First-principles data

Calculations on SrIr3Zn2 in P6/mmm with r2SCAN yield a shortest Ir–Zn distance of 2.57 Å and a shortest Sr–Zn distance of 3.15 Å.